{"formula": "cubic antiperovskite Fe3ZnC", "xc": "PBEsol+DMFT", "maximum PM-phase persistent d-shell moment [Bohr magnetons]": 1.217, "maximum instantaneous local moment of a d shell [Bohr magnetons]": 2.049}
{"formula": "ordered W0.5Mo0.5S1.5Te0.5", "sg": "R3m, rhombohedral", "case": "I_{Te} defect, 1 out of 4", "xc": "PBEsol+DMFT", "maximum PM-phase persistent d-shell moment [Bohr magnetons]": 0.127, "maximum instantaneous local moment of a d shell [Bohr magnetons]": 1.769}